Simulation summary

compound	symmetry	system	functional	result
Hg<sub>6</sub>SeTe<sub>5</sub>	P3m1	+1.2% shear strain between [1-100] and [0001]	DFT (PBEsol)	mean nearest-neighbor separation 2.780 Å; min. Hg–1NN distance 2.665 Å; maximum first-shell Hg–neighbour separation r<sub>max</sub> 2.833 Å
ReTe2	-	sheet	DFT (PBEsol)	mean nearest-neighbor separation 2.670 Å; out-of-plane distance between the outermost atoms 3.290 Å; lattice parameter a 3.643 Å; average nearest-neighbor distance at the 6-coordinate Re site 2.670 Å
PbBiO2Cl	Cmcm	-3% biaxial strain in the (100) plane, other dimensions held	DFT (PBEsol)	mean nearest-neighbor separation 2.437 Å; min. Cl–1NN distance 3.152 Å; maximum first-shell Cl–neighbour separation r<sub>max</sub> 3.553 Å
intermetallic CoNi<sub>2</sub>	P-3m1	+6.75% shear strain between [1-100] and [0001]	r2SCAN meta-GGA	mean nearest-neighbor separation 2.427 Å; min. Ni–1NN distance 2.427 Å; maximum first-shell Ni–neighbour separation r<sub>max</sub> 2.554 Å
NiAs-type manganese selenide	-	+2% biaxial strain in the (0001) plane, other dimensions held	DFT (PBE)	mean nearest-neighbor separation 2.708 Å; min. Mn–1NN distance 2.708 Å; maximum first-shell Mn–neighbour separation r<sub>max</sub> 2.708 Å
In<sub>4</sub>GaAlN<sub>6</sub> (indium gallium aluminum nitride)	Cm	-3.6% uniaxial strain along [100], other dimensions held	r2SCAN meta-GGA	mean nearest-neighbor separation 1.973 Å; min. Ga–1NN distance 1.925 Å; maximum first-shell Ga–neighbour separation r<sub>max</sub> 1.950 Å
ZrPtS<sub>4</sub> (zirconium platinum sulfide)	-	isolated sheet, +2% uniaxial strain in its plane, at right angles to a shortest lattice vector, other dimensions held	DFT (PBEsol)	mean nearest-neighbor separation 2.435 Å; out-of-plane distance between the outermost atoms 2.958 Å; min. Zr–1NN distance 2.549 Å; maximum first-shell Zr–neighbour separation r<sub>max</sub> 2.568 Å
RbAgAu6S4	Cm	+2% uniaxial strain along [010], other dimensions held	DFT (PBE)	mean nearest-neighbor separation 2.464 Å; min. Ag–1NN distance 2.481 Å; maximum first-shell Ag–neighbour separation r<sub>max</sub> 2.860 Å
SnTeO5	Amm2	on the lattice of SnWO5	DFT (PBEsol)	mean nearest-neighbor separation 1.905 Å; average nearest-neighbor distance at the 6-coordinate Te site 1.923 Å
ZrGeO<sub>4</sub> (zirconium germanate)	I-4m2	+4.5% biaxial strain in the (110) plane, other dimensions held	DFT-LDA	mean nearest-neighbor separation 1.978 Å; min. Zr–1NN distance 2.068 Å; maximum first-shell Zr–neighbour separation r<sub>max</sub> 2.203 Å
DyFePd4	P-6m2	on the lattice of DyFeNi4	DFT (PBEsol)	mean nearest-neighbor separation 2.453 Å; average first-shell bond length around the Pd site 2.408 Å
CdHg<sub>4</sub>ZnSe<sub>6</sub> (cadmium mercury zinc selenide)	Cm	on the lattice of CdHg4ZnS6	DFT (PBEsol)	mean nearest-neighbor separation 2.463 Å; average nearest-neighbor distance at the 4-coordinate Se site 2.567 Å
Pb2F2ClBr	P4mm	+3% uniaxial strain along [100], other dimensions held	DFT (PBE)	mean nearest-neighbor separation 2.775 Å; min. Pb–1NN distance 2.528 Å; maximum first-shell Pb–neighbour separation r<sub>max</sub> 2.646 Å
ordered Hf<sub>0.5</sub>Zr<sub>0.5</sub>O<sub>2</sub>	Cmmm	+3% uniaxial strain along [100], other dimensions held	DFT (PBEsol)	mean nearest-neighbor separation 2.098 Å; min. Hf–1NN distance 2.080 Å; maximum first-shell Hf–neighbour separation r<sub>max</sub> 2.135 Å
Hf2V2CN3	C2/m	+3% biaxial strain in the (100) plane, other dimensions held	r2SCAN meta-GGA	mean nearest-neighbor separation 2.107 Å; min. V–1NN distance 2.030 Å; maximum first-shell V–neighbour separation r<sub>max</sub> 2.419 Å
LiAlTi2O6	P4/mmm	on the lattice of LiAlZr2O6	DFT (PBE)	mean nearest-neighbor separation 2.149 Å; average nearest-neighbor distance at the 6-coordinate Ti site 2.048 Å
LaBiAl2O6	P-3m1	on the lattice of LaLuAl2O6	DFT (PBE)	mean nearest-neighbor separation 1.934 Å; average nearest-neighbor distance at the 6-coordinate Bi site 2.328 Å
intermetallic YCu	Pnma	on the lattice of YNi	DFT (PBEsol)	mean nearest-neighbor separation 2.670 Å; average nearest-neighbor distance at the 2-coordinate Cu site 2.488 Å
intermetallic MnFe<sub>2</sub>Ni<sub>9</sub>	P-3m1	+3% uniaxial strain along [11-20], other dimensions held	DFT (PBEsol)	mean nearest-neighbor separation 2.467 Å; min. Ni–1NN distance 2.457 Å; maximum first-shell Ni–neighbour separation r<sub>max</sub> 2.565 Å
intermetallic Pd<sub>2</sub>CuIn	P3m1	on the lattice of Ag2CuIn	DFT (PBEsol)	mean nearest-neighbor separation 2.673 Å; average nearest-neighbor distance at the 12-coordinate Pd site 2.822 Å
ordered Ta<sub>0.5</sub>Nb<sub>0.5</sub>Co<sub>2</sub>	F-43m	-2.4% uniaxial strain along [001], other dimensions held	DFT (PBE)	mean nearest-neighbor separation 2.473 Å; min. Ta–1NN distance 2.731 Å; maximum first-shell Ta–neighbour separation r<sub>max</sub> 2.887 Å
Ga2B2N3P	P3m1	on the lattice of Al2B2N3P	r²SCAN+D3(BJ)	mean nearest-neighbor separation 1.887 Å; average first-shell bond length around the Ga site 2.518 Å
ordered In<sub>0.75</sub>Ga<sub>0.25</sub>P<sub>0.25</sub>Sb<sub>0.5</sub>As<sub>0.25</sub>	Pmm2	-3% uniaxial strain along [001], other dimensions held	DFT (PBEsol)	mean nearest-neighbor separation 2.553 Å; min. Ga–1NN distance 2.514 Å; maximum first-shell Ga–neighbour separation r<sub>max</sub> 2.594 Å
alpha-silicon nitride	P31c	+4.5% shear strain between [11-20] and [0001]	DFT (PBE)	mean nearest-neighbor separation 1.738 Å; min. Si–1NN distance 1.727 Å; maximum first-shell Si–neighbour separation r<sub>max</sub> 1.768 Å